{"formula": "monoclinic PtAu₃In₂", "sg": "C2/m", "xc": "r2SCAN meta-GGA", "mean Pt Bader volume [Å^3]": 22.6, "mean Au Bader volume [Å^3]": 19.8, "mean In Bader volume [Å^3]": 16.7}
{"formula": "BaGd2Sc2O7", "sg": "P42/mnm", "xc": "r2SCAN meta-GGA", "magnitude of CQ(Gd) [MHz]": 311, "frequency of the uppermost Gd NQR line [MHz]": 161, "Vzz(Sc) [×10²¹ V/m²]": 2.56, "scandium electric field gradient (EFG) asymmetry parameter": 0.29, "magnitude of CQ(Sc) [MHz]": 13.6, "frequency of the uppermost Sc NQR line [MHz]": 2.90}
{"formula": "orthorhombic Sc₅Pd₂In₄", "sg": "Pbam", "xc": "r2SCAN meta-GGA", "D(EF) [per eV per atom]": 0.47}
{"formula": "monoclinic KInPu₂Cl₈", "sg": "P2/m", "xc": "r²SCAN+rVV10", "local magnetic moment on Pu [μB]": 4.79}
{"formula": "monoclinic Mn₂TiSe₃", "sg": "Pm", "xc": "r²SCAN+rVV10", "44 component of the elastic stiffness tensor in Voigt notation [GPa]": 20.2, "55 component of the elastic stiffness tensor in Voigt notation [GPa]": 23.6, "66 component of the elastic stiffness tensor in Voigt notation [GPa]": 20.6, "15 component of the elastic stiffness tensor in Voigt notation [GPa]": 0.4, "25 component of the elastic stiffness tensor in Voigt notation [GPa]": 3.1, "35 component of the elastic stiffness tensor in Voigt notation [GPa]": 8.5}
{"formula": "Mn3Co4Ge", "sg": "I4/mmm", "xc": "r2SCAN meta-GGA", "shear modulus [GPa]": 116, "Young's modulus [GPa]": 293, "lateral contraction ratio ν": 0.26, "mass density [g/cm3]": 8.55, "hydrostatic bulk modulus [GPa]": 206, "universal elastic anisotropy index": 0.61}
{"formula": "monoclinic Mg₃AgIn₄", "sg": "C2/m", "xc": "r2SCAN meta-GGA", "real part of the dielectric constant at a wavelength of 633 nm": -31, "imaginary part of the dielectric function at 633 nm": 19}
{"formula": "tetragonal Ho₃Ga₂", "sg": "I4/mcm", "xc": "r2SCAN meta-GGA", "occupation n_5d per Ho atom": 2.0, "EF-referenced center of mass of the occupied Ho 5d partial DOS [eV]": -1.64, "occupation n_4s per Ga atom": 1.1, "EF-referenced center of mass of the occupied Ga 4s partial DOS [eV]": -6.13, "occupation n_4p per Ga atom": 2.5, "EF-referenced center of mass of the occupied Ga 4p partial DOS [eV]": -1.54}